Computed values

Crystal, Symmetry, System, Method, Remark, Result, observed
Pb3O4, Pbam, "Ca substituting for Pb (site 2 of 2), 1 in 12", DFT-PBEsol, -, substitution energy -3.61 eV, -
monoclinic WO3, P21/c, "Ge substituting for W (site 2 of 2), 1 in 8", DFT-PBEsol, doubtful: the cell isn't fully relaxed, substitution energy 6.52 eV, -
SrIn2I4, C2/m, -, DFT (r2SCAN), -, me* 0.50 m_0, -
Ni4ZnAl, C2/m, -, HISS, -, "near-Fermi-level density of states (DOS, window half-width ≈ 0.2 eV) 0.358 states/eV per atom", -
tetragonal Sc3Ru2Ni, P4/mmm, -, DFT-PBEsol, -, C44 49.93 GPa; Hill-averaged Poisson ratio 0.309; polycrystalline longitudinal sound velocity 5.669 km/s; aggregate shear-wave velocity VS 2.979 km/s; elastic Debye temperature θD 396.4 K, -
tetragonal HfTa2N, P4/nmm, -, PET-OMAD-S (machine-learned potential), -, min. optical phonon freq. at Γ (imag. as negative) 69.73 cm-1, -
orthorhombic W2Cr, Cmcm, "(001) face, slab thickness = 10.9 Å", DFT (LDA), doubtful: it includes the strain energy of another functional's geometry, surface energy γ 3.56 J/m², -
tetragonal Sc5Ag4Zn, P4/mmm, "(101) face, slab thickness = 9.9 Å", SOGGA, -, calculated bandgap energy 0.00 eV, -
cubic InTe, Fm-3m, -, v2-sregTM, -, "near-Fermi-level density of states (DOS, window half-width ≈ 0.4 eV) 0.455 states/eV per atom", -
tetragonal WZnAl2, I-4m2, "Ta(W) center, sublattice concentration 1/9", vdW-DF3-opt1, -, "near-Fermi-level density of states (DOS, window half-width ≈ 0.4 eV) 0.226 states/eV per atom", -
hexagonal VRh3, P63/mmc, -, DFT-PBEsol, -, ΔHf -0.41 eV/atom, -
tetragonal MoPtNi2, I4/mmm, -, DFT (LDA), doubtful: it includes the strain energy of another functional's geometry, ΔHf -0.16 eV/atom, -
monoclinic Li2PdZnO4, P2/m, -, DFT-PBEsol, doubtful, mean high-frequency relative permittivity 6.373; direction-averaged n(0) 2.525, -
trigonal ordered Zr0.75Ti0.25As, P3m1, "(11-20) face, slab thickness = 7.5 Å", DFT-PBEsol, -, electron work function 4.15 eV, -
hexagonal Zr3Nb2MoN6, P-6m2, "vanadium-for-Nb substitution, sublattice concentration 1/8", DFT-PBEsol, -, substitution energy 0.80 eV, -
orthorhombic YPd2Ga, Pnma, "(001) face, slab thickness = 8.3 Å", DFT-PBEsol, -, electron work function 3.81 eV, -
NiAu2Zn, P4mm, -, PET-OMat-S (machine-learned potential), -, C44 47.22 GPa; Hill-averaged Poisson ratio 0.418; polycrystalline longitudinal sound velocity 3.411 km/s; aggregate shear-wave velocity VS 1.282 km/s; elastic Debye temperature θD 175.3 K, -
Sc3Rh2PdGa3, P31m, "neutral Pd-on-Sc antisite, 27-atom cell", MGGAC, -, "near-Fermi-level density of states (DOS, window half-width ≈ 0.4 eV) 0.558 states/eV per atom", -
ZrTiTe4, P2/m, "Ca substituting for Ti, 1 in 4", DFT (r2SCAN), doubtful: it includes the strain energy of another functional's geometry, substitution energy -0.34 eV, -
rock-salt SrS, Fm-3m, -, HISS, -, "calculated direct gap Eg,dir 4.442 eV", "smallest direct gap = 4.83 eV (NaCl structure, 2 K, at X)"
monoclinic Nb3W4Mo4, C2/m, "(100) face, slab thickness = 14.3 Å", DFT (r2SCAN), -, electron work function 4.32 eV, -
orthorhombic Nb2Mo3Si10, Fmmm, -, r²SCAN+SOC, -, volume per atom 13.9 Å^3/atom, -
MnCo2Sn, Fm-3m, "Fe substituting for Co, 1 in 16", DFT (LDA), -, "near-Fermi-level density of states (DOS, window half-width ≈ 0.4 eV) 0.583 states/eV per atom; M_tot per cell 39.16 μB; max. atomic spin moment ms 3.017 μB", -
rhombohedral TiPd4Al3, R-3m, "(11-20) face, slab thickness = 10.9 Å", DFT-PBEsol, -, electron work function 4.60 eV, -